Computed values

| formula | space group | method | energy of mixing from GaP and GaSb in the F-43m structure [meV/atom] |
|---|---|---|---|
| Ga2SbP | P-4m2 | DFT (PBEsol) | 72.13 |